Calculated properties

Within ωB97X-D3(BJ), the gas-phase conversion of W(CH₃)₆ to W(SiH₃)(CH₃)₅ via silylation by Si₂H₆ with release of SiH₃CH₃ is found to have a d(W-C) for the reacting bond of reactant 1 of 2.13 Å, a W–C Mayer bond order in the first reactant (reacting bond) of 1.09, a Hirshfeld charge q_W in reactant 1 of 0.64 e, a d(Si–Si) of the reacting bond in the second reactant of 2.33 Å, a Mayer bond order for the Si-Si bond of the second reactant that undergoes reaction of 0.95 and a Hirshfeld charge of the reacting Si atom in the second reactant of 0.2 e.

Within r2SCAN meta-GGA, the La_{Hf}–Fᵢ pair in monoclinic hafnium oxide (in the q = -2 charge state) is found to have a Bader atomic charge at a single O site (distance to defect centre: 2.0 Å) of -1.28 e, a Bader atomic charge at a single O site (distance to defect centre: 2.1 Å) of -1.27 e, a Bader charge on a single O atom at 2.7 Å from the defect centre, the lower of 2 distinct values there of -1.35 e, a Bader charge on a single O atom at 2.7 Å from the defect centre, the higher of 2 distinct values there of -1.29 e, a Bader atomic charge at a single Hf site (distance to defect centre: 2.8 Å) of 2.65 e and an O Bader charge averaged over 2 atoms located 2.9 Å from the center of the defect of -1.29 e.

C on Si's site next to Hf on Si's site in α-quartz SiO2 in P3221 (in its lowest form at each charge) was studied in HSE06 hybrid DFT (remark: not checked against measurements), where its change in defect formation energy at -1.5% volumetric strain under hydrostatic deformation, charge state 0 equals -16 meV, its change in defect formation energy at +1.5% volumetric strain under hydrostatic deformation, charge state 0 equals 20 meV, its change in defect formation energy at -2% biaxial strain in the (001) plane for charge state 0 equals -26 meV, its change in defect formation energy at +2% biaxial strain in the (001) plane for charge state 0 equals 44 meV, its ΔE_form (-1% strain, uniaxial stress ∥ [100], q = 0, most stable orientation) equals -78 meV and its ΔE_form (+1% strain, uniaxial stress ∥ [100], q = 0, most stable orientation) equals -43 meV.

Within RPBE//rev-vdW-DF2, W(CH₃)₆(ads) → W(CH₂)(CH₃)₅(ads) + H(ads) on WSi₂(112) (tetragonal, Si termination, W precoverage 18.5 nm⁻²) (in-plane cell area 1.24 nm²) (remark: the layer is metastable; only an estimate, as no saddle converged; further bonds break past the saddle) is found to have an energy of the activated complex relative to the reactant in the gas phase of -2.38 eV.

Within rev-vdW-DF2, the reaction (CH3)2NNH2* → CH3N(CH2)NH2* + H* on Ru(0001) precovered with 5.9 CH3 per nm² (1.02 nm² cell) (remark: this method missed its lab check on clean surfaces' barriers) is found to have an Ea from the adsorbed reactant of 0.48 eV and a change in apparent activation energy relative to the clean surface, both measured from the gas phase of 0.82 eV.

Within r2SCAN+rVV10, the reaction Mg-O + H2 → Mg-H + H-O of one molecule with one Mg-O bond in amorphous phase of MgSiO₃ (lowest identified by screening such bonds) (remark: barely checked against measurements; a learned potential made the glass; probably about 0.2 eV too low, to judge by coupled cluster on molecules; the search is unsure in glasses with a metal; includes a lasting rearrangement of the glass; a higher saddle may lie on the way) is found to have a barrier height ΔE‡ relative to the infinitely separated molecule and glass of 1.21 eV.

Within r2SCAN on HSE06 geometries, the B_{Mg}–B_{Mg} pair in periclase (magnesium oxide) (charge -1, spin 1/2, about C2v symmetry, nucleus: Mg with 6 O at 2.05 to 2.20 Å, 2.7 Å from the atom with the most spin, mean of 4 alike) (remark: the isotropic part lacks core polarization) is found to have an isotropic hyperfine constant a(²⁵Mg) of 1.00 MHz and a b(²⁵Mg) = (A∥ − a)/2 of -0.10 MHz.

ClF₃ on 1 ML H-capped Si(110) (one H atop each top Si) (coverage 0.80 per nm², reacted: split into Cl (on Si) and 3 × F (on Si), 3 Cl-F bonds opened) was studied in HSE06-D3//r2SCAN+rVV10 (remark: not checked against measurements; other products may be lower), where its reaction energy for chemisorption from the gas, with reaction at the surface (negative = exothermic) equals -10.87 eV.